yttrium oxide fluoride (P4/nmm) / r2SCAN (remark: without LO-TO splitting) / highest phonon wavenumber at q = 0 (without LO–TO splitting) 545 cm-1
CdPb2Se3 (P-3m1) / r2SCAN (remark: without LO-TO splitting) / highest phonon wavenumber at q = 0 (without LO–TO splitting) 156 cm-1
Li5Ag3 (Cmmm) / PET-OMat-S (machine-learned potential) (remark: doubtful: it relaxed to a cell whose proportions differ from the given one's by over 8%; without LO-TO splitting) / highest phonon wavenumber at q = 0 (without LO–TO splitting) 387 cm-1
Rb2AuCuSe2 (C2/m) / r2SCAN (remark: without LO-TO splitting) / highest phonon wavenumber at q = 0 (without LO–TO splitting) 309 cm-1